DFT results

compound & system & theory & remark & isotropic ⁹⁹Tc hyperfine coupling a [MHz] & ⁹⁹Tc dipolar hyperfine constant b (A∥ = a + 2b) [MHz] \\
\hline
bixbyite In₂O₃ & In-site Tc, charge +1, spin 3/2, on the In site with 6 O at a mean 2.18 Å, about S6 symmetry, nucleus: Tc with 6 O at 2.04 Å, part of the defect and with the most spin & PBEsol on HSE06 geometries & transition-metal guests' couplings missed their lab check; the orbital term is left out, and may be large & -181 & 6.60 \\